We ran ωB97M-V/C-PCM//B3LYP-D4 on the aqueous cleavage of the Si-H bond of SiH(NH2)2-H (a cluster model of hydrogen-rich nitride or polysilazane) by HF (3 further explicit waters, etchant at 1 mol/L, associative path) (remark: this method missed its lab check) and found that its Gibbs energy of the product complex relative to the separated reactants (25 °C) is -155.7 kJ/mol. When a complex of one nitrogen vacancy and 2 hydrogen atoms near the interface of Al₂O₃ on GaN(0001) (4.1 Å into the GaN from interface 1, the Ga face, (0001), of GaN against Al2O3) is calculated with DFT-r2SCAN (remark: one site in one model; shallow levels aren't counted), the stable charge with the Fermi level at the VBM of GaN is 3 e and the stable charge with the Fermi level at the CBM of GaN is 1 e. When the reaction Rh(MeCp)(chd)* + H* → Rh(chd)* + MeCpH* on Rh(211) precovered with 11.2 H per nm² (1.78 nm² cell, MeCpH: 1-methylcyclopentadiene, chd: 1,3-cyclohexadiene) is calculated with harmonic transition-state theory on rev-vdW-DF2 (remark: this method missed its lab check on clean surfaces' barriers; an adsorbate's ring lies on the surface, and has nearly left its metal; the barrier may be too low, as DFT didn't follow the whole path; only an estimate, as no saddle converged; may be too fast, as any rise to the separated fragments isn't counted), the log10 of the forward rate constant in s⁻¹ (200 °C, per site at unit coverages) is 2.7, the log10 of the forward rate constant in s⁻¹ (300 °C, per site at unit coverages) is 4.7 and the log10 of the forward rate constant in s⁻¹ (400 °C, per site at unit coverages) is 6.1. When In₂O₃ (Ia-3) doped with selenium to 9.5×10²⁰ cm⁻³ (2.08% of the oxygen sites) (periodic array of neutral dopants, at the undoped r2SCAN lattice, no spin-orbit coupling) is calculated with DFT-r2SCAN (remark: not checked against measurements), the number of free carriers per dopant in the host's bands is 0.00. We ran HSE06 on r2SCAN+rVV10 geometries on Ti-doped antipolar orthorhombic Pbca HfO₂ with 12.5% of the cation sites occupied by Ti (clamped to the polar phase's (111) plane at +2% biaxial strain, in its own lowest orientation, one quasi-random Hf28Ti4O64 cell) (remark: not checked against measurements) and found that its energy relative to the polar Pca21 film is 21.4 meV per formula unit. When Mo(NH3)Cp2 adsorbed on Mo/N-terminated β-Mo2N(001) is calculated with optB88-vdW//rev-vdW-DF2 (remark: the same calculation in rev-vdW-DF2 missed its lab check; an adsorbate's ring lies on the surface, and has nearly left its metal), the formation energy (against Mo(s), CH4(g), NH3(g) and H2(g)) is 8.46 eV. When an F atom (bonded to Cl; accepting an H bond from N; one of 3 alike) of intact adsorbed ClF3 on Si(100)-(2×1), with one NH2 and one H on each dimer, and every NH2 on the same side of the row (coverage 0.85 per nm²) is calculated with r2SCAN+rVV10 (remark: at best metastable, as a reacted form is lower), the bond length F-Cl is 1.83 Å, the hydrogen-bond length from H to its acceptor (accepted from N) is 2.13 Å and the height above the adsorbate-free surface's top heavy atom is 0.0 Å. We ran DFT-r2SCAN on an ordered alloy with aluminum at a site fraction x = 1/8 on the titanium sublattice of NTi (space group Fm-3m, cubic) (neutral Ti7AlN8 cell of symmetry Fm-3m, in tension along [100], other stresses relaxed) and found that its transverse strain (perpendicular to the load and to [010], at 1% tensile strain) is -0.2 %, its transverse strain (perpendicular to the load and to [010], at 2.5% tensile strain) is -0.4 %, its transverse strain (perpendicular to the load and to [010], at 5% tensile strain) is -0.9 %, its transverse strain (perpendicular to the load and to [010], at 7.5% tensile strain) is -1.2 %, its transverse strain (perpendicular to the load and to [010], at 10% tensile strain) is -1.5 % and its transverse strain (perpendicular to the load and to [010], at 12.5% tensile strain) is -1.8 %. We ran rev-vdW-DF2//r2SCAN+rVV10 on the reaction 1/2 Br2(g) → Br(surface) on Br adsorbed on clean GaAs(110), coverage 5.9 nm⁻² (1.35 nm² cell) (remark: r2SCAN+rVV10 missed its lab check on metals; a rebuilt layer, which a real surface needn't reach) and found that its mean reaction energy (from zero up to this coverage) is -1.56 eV and its mean reaction energy (from 4.4 per nm² up to this coverage) is -1.71 eV. When the gas-phase adduct of TiBr₄ with CH₃SH preceding protonolysis to Ti(CH₃S)Br₃ and HBr (singlet) is calculated with ωB97X-D3(BJ), the entropy at 298 K and 1 bar relative to the separated reactants is -146.2 J/(mol K) and the total Hirshfeld charge on the first reactant's atoms is -0.23 e. When In-O bond breaking by acid hydrolysis (H₃O⁺, aqueous) in the In(OH)₂(H₂O)-OIn(OH)₂(H₂O) cluster model of In₂O₃ (3 further explicit waters, etchant at 1 mol/L, hydrolysis) is calculated with r2SCAN-D4/SMD//B3LYP-D4 (remark: this method missed its lab check; the change with temperature is unreliable; the metal has fewer neighbors than in many solids, so may react far more easily than its film; the metal may hold too few waters; ωB97M-V's barriers on metals are below measured ones; forms with a further bridge, which can be much lower, were left out), the log10 of the Eyring rate per bond in s⁻¹ (80 °C, 1 mol/L of etchant) is 6.5 and the log10 of the Eyring rate per bond in s⁻¹ (160 °C, 1 mol/L of etchant) is 7.9. We ran LAK on r2SCAN geometries on an H atom (neighbours Zn at 1.64 Å (which has 3 O), In at 2.07 Å (4 O); nearest O at 2.56 and 2.57 Å) at interstitial H (charge -1; as H on metal; nearest metals Zn at 1.6 Å, In at 2.1 Å, In at 2.6 Å, In at 3.0 Å and In at 3.4 Å) in non-crystalline In–Ga–Zn oxide with [In]:[Ga]:[Zn] = 2:1:2 (remark: such values missed their lab check, which had only other elements; a learned potential made the glass; usually not the lowest form at this charge) and found that its quadrupole coupling C_Q of ²H is 0.039 MHz and its field-gradient asymmetry η is 0.75.